Simulation summary

Formula	Space group	Case	Theory	Result
NbFeSe2	P21/c	-	vdW-DF-cx	DOS within ~0.4 eV of E_F 0.553 states/eV per atom; spin polarization near E_F -17.64 %; largest single-site spin moment (m_max) 2.051 μ_B
Ni₃Fe₂Mn	P4/mmm, No. 123	copper on the nickel site (site 3 of 4), doped with 16.7% copper	DFT-r2SCAN	DOS within ~0.4 eV of E_F 0.612 states/eV per atom; spin polarization near E_F -32.02 %; total spin moment per cell 21.14 μ_B; largest single-site spin moment (m_max) 3.425 μ_B